Computed values

formula  symmetry  functional  remark  ΔEf [eV per atom]
Ga5AlPSb5  P3m1  LDA  doubtful: it includes the strain energy of another functional's geometry  -0.12
In2Si4O11  P-1  r²SCAN+rVV10  -  -2.49